formula & space group & method & result \\
\hline
CaPdGeSi2 & I4mm & PBEsol & second-order elastic constant C33 148.2 GPa; second-order elastic constant C44 41.61 GPa; isotropic Poisson ratio (VRH) 0.344; polycrystalline longitudinal elastic wave velocity v_l 5.225 km/s; polycrystalline transverse sound velocity 2.545 km/s; θ_D^el 324.4 K \\
ZnPbAs2 & R3m & PBEsol & second-order elastic constant C33 95.58 GPa; second-order elastic constant C44 16.97 GPa; isotropic Poisson ratio (VRH) 0.314; polycrystalline longitudinal elastic wave velocity v_l 3.525 km/s; polycrystalline transverse sound velocity 1.835 km/s; θ_D^el 206.0 K \\
BaAlGa2Si & I4mm & PBEsol & second-order elastic constant C33 114.1 GPa; second-order elastic constant C44 53.27 GPa; max. Γ phonon freq. (computed cell) 358.0 1/cm; excess enthalpy over a mechanical mixture of I4mm BaGa3Si and I4mm BaAl3Si 3.450 meV per atom; isotropic Poisson ratio (VRH) 0.229; polycrystalline longitudinal elastic wave velocity v_l 4.708 km/s \\
Ca3GaN3 & P4/mmm & PBEsol & second-order elastic constant C33 152.6 GPa; second-order elastic constant C44 36.79 GPa; isotropic Poisson ratio (VRH) 0.256; polycrystalline longitudinal elastic wave velocity v_l 6.316 km/s; polycrystalline transverse sound velocity 3.617 km/s; θ_D^el 476.9 K \\
MgNi3Ag2 & P-3m1 & PBEsol & second-order elastic constant C33 279.0 GPa; second-order elastic constant C44 38.06 GPa; isotropic Poisson ratio (VRH) 0.370; polycrystalline longitudinal elastic wave velocity v_l 4.753 km/s; polycrystalline transverse sound velocity 2.162 km/s; θ_D^el 305.7 K \\
AgCuAl2Te4 & I-42m & LDA & second-order elastic constant C33 77.73 GPa; second-order elastic constant C44 29.63 GPa; isotropic Poisson ratio (VRH) 0.329; polycrystalline longitudinal elastic wave velocity v_l 3.996 km/s; polycrystalline transverse sound velocity 2.018 km/s; θ_D^el 222.2 K \\
Mg2YPd3 & P4/mmm & HSE06 & second-order elastic constant C33 107.1 GPa; second-order elastic constant C44 37.99 GPa; isotropic Poisson ratio (VRH) 0.374; polycrystalline longitudinal elastic wave velocity v_l 4.191 km/s; polycrystalline transverse sound velocity 1.877 km/s; θ_D^el 241.2 K \\
K2InBiI6 & R3 & PBEsol & second-order elastic constant C33 14.38 GPa; second-order elastic constant C44 7.27 GPa; max. Γ phonon freq. (computed cell) 106.9 1/cm; isotropic Poisson ratio (VRH) 0.360; polycrystalline longitudinal elastic wave velocity v_l 2.120 km/s; polycrystalline transverse sound velocity 0.992 km/s \\
Ti6In2N & P4/mmm & PBEsol & second-order elastic constant C33 165.7 GPa; second-order elastic constant C44 83.40 GPa; isotropic Poisson ratio (VRH) 0.316; polycrystalline longitudinal elastic wave velocity v_l 5.875 km/s; polycrystalline transverse sound velocity 3.046 km/s; θ_D^el 405.7 K \\
Hf4AuGa & I422 & PBEsol & second-order elastic constant C33 168.1 GPa; second-order elastic constant C44 49.54 GPa; direction-averaged ω_p 3.263 eV; free-carrier plasma energy in the ab plane 2.500 eV; ω_p ∥ c 4.410 eV; orientationally averaged ρλ figure of merit 12.15 10⁻¹⁶ Ω m² \\
Sc5C & R-3m & PBEsol & second-order elastic constant C33 122.0 GPa; second-order elastic constant C44 19.25 GPa; isotropic Poisson ratio (VRH) 0.291; polycrystalline longitudinal elastic wave velocity v_l 5.855 km/s; polycrystalline transverse sound velocity 3.177 km/s; θ_D^el 384.6 K \\
VTaNbC3 & P-3m1 & HSE06 & second-order elastic constant C33 606.4 GPa; second-order elastic constant C44 264.2 GPa; isotropic Poisson ratio (VRH) 0.217; polycrystalline longitudinal elastic wave velocity v_l 8.165 km/s; polycrystalline transverse sound velocity 4.910 km/s; θ_D^el 743.6 K \\
Y3CuZn2 & P4/mmm & PBEsol & second-order elastic constant C33 102.3 GPa; second-order elastic constant C44 39.60 GPa; direction-averaged ω_p 3.431 eV; free-carrier plasma energy in the ab plane 3.572 eV; ω_p ∥ c 3.129 eV; orientationally averaged ρλ figure of merit 14.09 10⁻¹⁶ Ω m² \\
SrInAlGe2 & P3m1 & PBEsol & second-order elastic constant C33 83.19 GPa; second-order elastic constant C44 26.00 GPa; isotropic Poisson ratio (VRH) 0.259; polycrystalline longitudinal elastic wave velocity v_l 4.271 km/s; polycrystalline transverse sound velocity 2.435 km/s; θ_D^el 277.8 K \\
NbTi2Se6 & R-3 & rVV10 & second-order elastic constant C33 49.36 GPa; second-order elastic constant C44 13.96 GPa; isotropic Poisson ratio (VRH) 0.242 \\
Zr6RuAlC4 & P-6m2 & PBEsol & second-order elastic constant C33 312.1 GPa; second-order elastic constant C44 90.50 GPa; isotropic Poisson ratio (VRH) 0.242; polycrystalline longitudinal elastic wave velocity v_l 6.887 km/s; polycrystalline transverse sound velocity 4.019 km/s; θ_D^el 538.0 K \\